rev-vdW-DF2 gives the band of the C-C stretch of CH3 bonded to C (mixed with the rock of CH3 bonded to C; skeletal bend at S bonded to C and two Hf; the higher in wavenumber of 2 such; one mode per cell) at the reacting site after the step OH* + EtSH → SEt* + H2O on OH-covered monoclinic HfO2(-111) (2.3 terminal OH nm⁻², 2.3 bridging OH nm⁻²) (computational cell 1.3 nm² in area) (remark: such values missed their lab check in r2SCAN+rVV10; the product may have lower forms) a harmonic frequency ω of 1036 1/cm.
DFT (PBEsol) gives the band of the Si-Cl stretch of Cl bonded to Si (one mode per cell) at the reacting site before the step Cl* + H* → HCl(g) (at neighbouring atoms of two dimers in one row (Si-Cl and C-H)) on otherwise clean Si(001)-(2×1) surface (computational cell 2.4 nm² in area) a harmonic frequency ω of 494 1/cm.
r2SCAN+rVV10 predicts that the band of the rock of CH3 bonded to Si (mixed with the antisymmetric Si-C stretch of CH3 bonded to Si; motion of the slab's own bonds; the 3rd highest in wavenumber of 3 such; 2 modes per cell) at the reacting site before the step O-SiMe3* + SiH(NMe2)3 → O-SiH(NMe2)2* + SiMe3(NMe2) (earlier: SiMe3(NMe2) binds at O-H and loses NMe2 as HNMe2) on α-cristobalite SiO2(101) with 4.9 single silanols per nm² (1.6 nm² cell) (remark: such values missed their lab check in r2SCAN+rVV10; less sure, as it couples to atoms that were held) has a mean harmonic wavenumber weighted by IR intensity of 665 1/cm and a harmonic vibrational frequency upon H-to-D isotopic substitution of 501 1/cm.
rev-vdW-DF2 gives the band of the antisymmetric Ti-Cl stretch of Cl bonded to Ru and Ti (one mode per cell) at the reacting site before the step TiCl3* → TiCl2* + Cl* (earlier: TiCl4 dissociates at its bond to Cl) on Ru(0001) (clean) (computational cell 1.0 nm² in area) (remark: such values missed their lab check in r2SCAN+rVV10) a harmonic frequency ω of 340 1/cm.
RPBE at r2SCAN's lattice gives a vacancy–F defect pair (v_Si–F_i) in 4H-silicon carbide (4H polytype, charge -3, Cs symmetry, local vibrational mode: the only one, mainly a stretch of C-F) (remark: may lie within the host's longitudinal optical band) a harmonic frequency ω of 970 1/cm.
DFT (PBEsol) predicts that the band of the torsion of OH bonded to Ga (one mode per cell) at the reacting site before the step O-H* + TiCl4 → O-TiCl3* + HCl on InGaZnO4 (amorphous, surface OH: 6.9 nm⁻²) (computational cell 1.2 nm² in area) (remark: such values missed their lab check in r2SCAN+rVV10; one small patch, and a learned potential made the glass) has a harmonic frequency ω of 577 1/cm.
rev-vdW-DF2 gives the band of the scissor of NH2 bonded to Hf and Si (mixed with the scissor of NH2 bonded to Si; one mode per cell) at the reacting site after the step N-H* + HfCl4 → N-HfCl3* + HCl on β-Si3N4(10-10) with NH2 and NH coverages of 4.5 and 4.5 nm⁻² (computational cell 1.3 nm² in area) (remark: such values missed their lab check in r2SCAN+rVV10; the product may have lower forms) a harmonic frequency ω of 1557 1/cm.
DFT (PBEsol) predicts that the band of the symmetric Ir-O stretch of O bonded to three Ir (one mode per cell) at the reacting site after the step MoO2Cl2 → MoOCl2* + O* on Ir(111) (clean) (computational cell 1.0 nm² in area) (remark: such values missed their lab check in r2SCAN+rVV10; the product may have lower forms) has a harmonic frequency ω of 532 1/cm.
HSE06 at r2SCAN's lattice gives a Fe–P defect pair (Fe_Ga–P_N) in wurtzite gallium nitride (charge 0, C3v symmetry, local vibrational mode: the highest of 2, 2-fold degenerate, in a phonon gap) (remark: its lab check passed, but had no case like this) a harmonic frequency ω of 462 1/cm.